Calculated properties

r2SCAN+rVV10 gives trigonal Zr3S2Se2Te2 [P3m1, trigonal] a N(E) within ~0.2 eV of EF of 0.177 states/eV per atom.
DFT (PBEsol) predicts that orthorhombic CuScO2 [Pna21, orthorhombic] has a formation energy per atom of -2.22 eV per atom.